Computed values

amorphous-phase La2Si2O7, reaction Si-O + HBr → Si-Br + H-O of one molecule with one Si-O bond, at one 1.66 Å bond picked for a low transition state, with the attacked Si bonded to 4 O, and the leaving O to 2 Si at an angle of 123° to the bond; transition-state theory on r²SCAN+rVV10 (remark: not checked against measurements; a learned potential made the glass; other bonds change too; the search is unsure in glasses with a metal; the highest of 2 saddles; the molecule is no longer intact at the start; rough, as the saddle's unstable mode wasn't resolved; no tunnelling or back reaction); log10 of the rate constant in s⁻¹ (once the molecule is beside the bond, 400 °C) 9.3; log10 of the rate constant in s⁻¹ (once the molecule is beside the bond, 900 °C) 10.9
diffusion of subsurface Cl toward the Si/Ti-terminated Ti5Si3(0001) surface, 2.1 Cl atoms/nm², from its most stable site 2.15 to 4.3 Å deep to that up to 2.15 Å deep; BEEF-vdW + harmonic transition-state theory on rescaled rev-vdW-DF2 geometries and vibrations (remark: not checked against measurements); log10 of the rate constant in s⁻¹ (200 °C) -21.3; log10 of the rate constant in s⁻¹ (300 °C) -15.4; log10 of the rate constant in s⁻¹ (400 °C) -11.2
H migration at Pt(111) (toward the bulk), the most weakly bound atom of an adsorbed layer of 10.6 H atoms/nm² (5 per cell), with the others left on the surface, from its most stable site up to 2.15 Å deep to that 2.15 to 4.3 Å deep, no tunneling; RPBE + harmonic transition-state theory on rescaled rev-vdW-DF2 geometries and vibrations (remark: not checked against measurements); log10 of the rate constant in s⁻¹ (200 °C) 10.3; log10 of the rate constant in s⁻¹ (300 °C) 10.7; log10 of the rate constant in s⁻¹ (400 °C) 11.1
inward migration of oxygen at the Ni/Si-terminated (010) surface of NiSi, axes b < a < c, 1.7 O atoms/nm², from its most stable site up to 2.15 Å deep to that 2.15 to 4.3 Å deep; BEEF-vdW + harmonic transition-state theory on rescaled rev-vdW-DF2 geometries and vibrations (remark: not checked against measurements; rough, as the saddle is mainly a motion of other atoms; the saddle leads to a state with a displaced host atom); log10 of the rate constant in s⁻¹ (200 °C) 6.0; log10 of the rate constant in s⁻¹ (300 °C) 7.3; log10 of the rate constant in s⁻¹ (400 °C) 8.1
inward diffusion of chlorine at the Al-terminated (110) face of γ-TiAl, indices of the four-atom cell, 1.5 Cl atoms/nm², from its most stable site up to 2.15 Å deep to that 2.15 to 5 Å deep; RPBE + harmonic transition-state theory on rescaled rev-vdW-DF2 geometries and vibrations (remark: not checked against measurements; metastable, as a structure with a displaced host atom lies lower; a lower minimum on the outer side makes the barrier from there higher; the saddle leads to a state with a displaced host atom); log10 of the rate constant in s⁻¹ (200 °C) -6.8; log10 of the rate constant in s⁻¹ (300 °C) -3.3; log10 of the rate constant in s⁻¹ (400 °C) -0.8
outward B migration at the mixed Si/Ti termination of C54-TiSi2(131), axes a < b < c, 1.4 B atoms/nm², from its most stable site 2.15 to 4.3 Å deep to that up to 2.15 Å deep; RPBE + harmonic transition-state theory on rescaled rev-vdW-DF2 geometries and vibrations (remark: not checked against measurements; the saddle leads to a state with a displaced host atom); log10 of the rate constant in s⁻¹ (200 °C) 7.3; log10 of the rate constant in s⁻¹ (300 °C) 8.3; log10 of the rate constant in s⁻¹ (400 °C) 9.0
amorphous-phase In2O3, reaction In-O + H2 → In-H + H-O of one molecule with one In-O bond, at one 2.24 Å bond picked as typical, with the attacked In bonded to 6 O, and the leaving O to 4 In at angles of 97°, 99° and 111° to the bond; transition-state theory on r²SCAN+rVV10 (remark: not checked against measurements; a learned potential made the glass; the search is unsure in glasses with a metal; reducing the cations instead may be far more favourable; no tunnelling or back reaction); log10 of the rate constant in s⁻¹ (once the molecule is beside the bond, 400 °C) 10.4; log10 of the rate per bond in s⁻¹ (in equilibrium with the gas at 1 bar, 400 °C) -7.5; log10 of the rate constant in s⁻¹ (once the molecule is beside the bond, 900 °C) 11.5; log10 of the rate per bond in s⁻¹ (in equilibrium with the gas at 1 bar, 900 °C) -1.5
F migration at Mo(111) (toward the bulk), the most weakly bound atom of an adsorbed layer of 5.8 F atoms/nm² (3 per cell), with the others left on the surface, from its most stable site on the surface to that up to 2.15 Å deep; RPBE + harmonic transition-state theory on rescaled rev-vdW-DF2 geometries and vibrations (remark: not checked against measurements; metastable, as a structure with another adatom moved lies lower; a lower route may have been missed); log10 of the rate constant in s⁻¹ (200 °C) -50.0; log10 of the rate constant in s⁻¹ (300 °C) -39.1; log10 of the rate constant in s⁻¹ (400 °C) -31.5
B migration at Rh(100) (toward the bulk), 1.7 B atoms/nm², from its most stable site up to 2.15 Å deep to that 2.15 to 4.3 Å deep; rev-vdW-DF2 + harmonic transition-state theory (remark: not checked against measurements); log10 of the rate constant in s⁻¹ (200 °C) -6.9; log10 of the rate constant in s⁻¹ (300 °C) -3.4; log10 of the rate constant in s⁻¹ (400 °C) -0.9
inward diffusion of H at the stepped Ru(10-15) surface, the most weakly bound atom of an adsorbed layer of 9.9 H atoms/nm² (10 per cell), with the others left on the surface, from its most stable site on the surface to that up to 2.15 Å deep, no tunneling; rev-vdW-DF2 + harmonic transition-state theory (remark: not checked against measurements); log10 of the rate constant in s⁻¹ (200 °C) 0.2; log10 of the rate constant in s⁻¹ (300 °C) 2.4; log10 of the rate constant in s⁻¹ (400 °C) 4.0
the gas-phase reaction Al(CH3)I2 → AlI + CH3I; transition-state theory on CCSD(T)//PBE0-D3(BJ) with Lindemann falloff (remark: the same calculation in ωB97M-V missed its lab check on main-group rates); log10 of the rate constant in s⁻¹ (300 °C, in 100 Pa of N2) -21.7
outward H diffusion at the Ni-terminated (100) facet of δ-Ni2Si, axes b < a < c, the most weakly bound atom of an adsorbed layer of 9.6 H atoms/nm² (5 per cell), with the others left on the surface, from its most stable site up to 2.15 Å deep to that on the surface, no tunneling; r²SCAN+rVV10 + harmonic transition-state theory on rescaled rev-vdW-DF2 geometries and vibrations (remark: not checked against measurements); log10 of the rate constant in s⁻¹ (200 °C) 8.2; log10 of the rate constant in s⁻¹ (300 °C) 9.0; log10 of the rate constant in s⁻¹ (400 °C) 9.6
hydrogenated amorphous carbon (a-C:H) with 36% H (modelled as C96H54), reaction C-C + HBr → C-Br + H-C of one molecule with one C-C bond, at one 1.57 Å bond picked as typical, with the attacked C bonded to 1 H and 3 C, and the leaving C to 4 C at angles of 98°, 104° and 121° to the bond; transition-state theory on r²SCAN+rVV10 (remark: not checked against measurements; the glass is a bond-switching model; may be several orders of magnitude too high; the highest of 2 saddles; rough, as the saddle's unstable mode wasn't resolved; the product is barely a minimum; no tunnelling or back reaction); log10 of the rate constant in s⁻¹ (once the molecule is beside the bond, 25 °C) -35.7; log10 of the rate per bond in s⁻¹ (in equilibrium with the gas at 1 bar, 25 °C) -67.8
inward diffusion of N at the Si-terminated NbSi2(10-12) surface, the most weakly bound atom of an adsorbed layer of 4.9 N atoms/nm² (5 per cell), with the others left on the surface, from its most stable site on the surface to that up to 2.15 Å deep; rev-vdW-DF2 + harmonic transition-state theory (remark: not checked against measurements); log10 of the rate constant in s⁻¹ (200 °C) 1.5; log10 of the rate constant in s⁻¹ (300 °C) 3.6; log10 of the rate constant in s⁻¹ (400 °C) 5.0
non-crystalline SiBCN with 8 atom % H (represented by Si28B24N54C8H10), reaction Si-N + CH3OH → Si-OCH3 + H-N of one molecule with one Si-N bond, at one 1.78 Å bond picked as typical, with the attacked Si bonded to 4 N, and the leaving N to 3 Si at angles of 111° and 122° to the bond; transition-state theory on r²SCAN+rVV10 (remark: not checked against measurements; the glass is a bond-switching model; other bonds change too; this glass's gap and easiest reactions may be those of defects; no tunnelling or back reaction); log10 of the rate constant in s⁻¹ (once the molecule is beside the bond, 400 °C) 7.2; log10 of the rate per bond in s⁻¹ (in equilibrium with the gas at 1 bar, 400 °C) -13.8; log10 of the rate constant in s⁻¹ (once the molecule is beside the bond, 900 °C) 9.8; log10 of the rate per bond in s⁻¹ (in equilibrium with the gas at 1 bar, 900 °C) -6.5
amorphous-phase Hf2Si2O5N2, reaction Si-N + H2 → Si-H + H-N of one molecule with one Si-N bond, at one 1.71 Å bond picked for a low transition state, with the attacked Si bonded to 2 O and 2 N, and the leaving N to 1 Si and 3 Hf at angles of 84°, 123° and 134° to the bond; transition-state theory on r²SCAN+rVV10 (remark: not checked against measurements; a learned potential made the glass; other bonds change too; the search is unsure in glasses with a metal; rough, as the saddle's unstable mode wasn't resolved; the attacked bond doesn't fully break; a higher saddle may lie on the way; no tunnelling or back reaction); log10 of the rate constant in s⁻¹ (once the molecule is beside the bond, 400 °C) 2.6; log10 of the rate per bond in s⁻¹ (in equilibrium with the gas at 1 bar, 400 °C) -4.6; log10 of the rate constant in s⁻¹ (once the molecule is beside the bond, 900 °C) 6.7; log10 of the rate per bond in s⁻¹ (in equilibrium with the gas at 1 bar, 900 °C) 0.1
diffusion of subsurface H toward the Si/Ti-terminated TiSi(210) surface, axes b < c < a, the most weakly bound atom of an adsorbed layer of 10.3 H atoms/nm² (10 per cell), with the others left on the surface, from its most stable site 2.15 to 4.3 Å deep to that up to 2.15 Å deep, no tunneling; r²SCAN+rVV10 + harmonic transition-state theory on rescaled rev-vdW-DF2 geometries and vibrations (remark: not checked against measurements; the saddle leads to a state with another adatom moved); log10 of the rate constant in s⁻¹ (200 °C) 4.6; log10 of the rate constant in s⁻¹ (300 °C) 6.1; log10 of the rate constant in s⁻¹ (400 °C) 7.1
porous OSG low-k dielectric (SiCOH) with Si:CH3 = 3:2 (represented by Si27C18O45H54), reaction Si-CH3 + HBr → Si-Br + CH4 of one molecule with one Si-CH3 bond, at one 1.84 Å bond picked as typical, with the attacked Si bonded to 3 O and 1 C, and the leaving C to 3 H and 1 Si at angles of 110°, 110° and 112° to the bond; transition-state theory on r²SCAN+rVV10 (remark: not checked against measurements; the glass is a bond-switching model; may be several orders of magnitude too high; no tunnelling or back reaction); log10 of the rate constant in s⁻¹ (once the molecule is beside the bond, 25 °C) -20.8; log10 of the rate per bond in s⁻¹ (in equilibrium with the gas at 1 bar, 25 °C) -22.8
outward F diffusion at the mixed Ru/Si-terminated (110) surface of CsCl-type RuSi, 1.4 F atoms/nm², from its most stable site 2.15 to 4.3 Å deep to that up to 2.15 Å deep; rev-vdW-DF2 + harmonic transition-state theory (remark: not checked against measurements; the shallow and deep sites lie at nearly one depth; rough, as the saddle is mainly a motion of other atoms); log10 of the rate constant in s⁻¹ (200 °C) 11.2; log10 of the rate constant in s⁻¹ (300 °C) 11.5; log10 of the rate constant in s⁻¹ (400 °C) 11.7
amorphous-phase SnO2, reaction Sn-O + CH3OH → Sn-OCH3 + H-O of one molecule with one Sn-O bond, at one 1.92 Å bond picked for a low transition state, with the attacked Sn bonded to 6 O, and the leaving O to 2 Sn at an angle of 140° to the bond; transition-state theory on r²SCAN+rVV10 (remark: not checked against measurements; a learned potential made the glass; other bonds change too; may be several orders of magnitude too high; the search is unsure in glasses with a metal; includes the molecule's move from another atom, where it may react more easily; rough, as the saddle's unstable mode wasn't resolved; the attacked bond doesn't fully break; no tunnelling or back reaction); log10 of the rate constant in s⁻¹ (once the molecule is beside the bond, 25 °C) 1.7
outward F diffusion at Nb(110), 1.6 F atoms/nm², from its most stable site up to 2.15 Å deep to that on the surface; BEEF-vdW + harmonic transition-state theory on rescaled rev-vdW-DF2 geometries and vibrations (remark: not checked against measurements); log10 of the rate constant in s⁻¹ (200 °C) 10.1; log10 of the rate constant in s⁻¹ (300 °C) 10.5; log10 of the rate constant in s⁻¹ (400 °C) 10.8
outward B diffusion at W(100), 1.2 B atoms/nm², from its most stable site 2.15 to 4.3 Å deep to that up to 2.15 Å deep; RPBE + harmonic transition-state theory on rescaled rev-vdW-DF2 geometries and vibrations (remark: not checked against measurements; a lower route may have been missed); log10 of the rate constant in s⁻¹ (200 °C) -5.8; log10 of the rate constant in s⁻¹ (300 °C) -2.5; log10 of the rate constant in s⁻¹ (400 °C) -0.1
inward migration of S at the CoSi2(111) surface with Si termination, 2.0 S atoms/nm², from its most stable site on the surface to that up to 2.58 Å deep; r²SCAN+rVV10 + harmonic transition-state theory on rescaled rev-vdW-DF2 geometries and vibrations (remark: not checked against measurements; the thin clean slab is slightly more stable with its upper planes slid; a lower route may have been missed; the saddle leads to a state with a displaced host atom); log10 of the rate constant in s⁻¹ (200 °C) -41.3; log10 of the rate constant in s⁻¹ (300 °C) -31.9; log10 of the rate constant in s⁻¹ (400 °C) -25.4
non-crystalline SiOCN with 11 atom % H (represented by Si40O40N18C10H14), reaction Si-O + CH3OH → Si-OCH3 + H-O of one molecule with one Si-O bond, at one 1.64 Å bond picked as typical, with the attacked Si bonded to 2 O and 2 C, and the leaving O to 2 Si at an angle of 120° to the bond; transition-state theory on r²SCAN+rVV10 (remark: not checked against measurements; the glass is a bond-switching model; other bonds change too; may be several orders of magnitude too high; the attacked bond doesn't fully break; no tunnelling or back reaction); log10 of the rate constant in s⁻¹ (once the molecule is beside the bond, 25 °C) -35.5; log10 of the rate per bond in s⁻¹ (in equilibrium with the gas at 1 bar, 25 °C) -35.5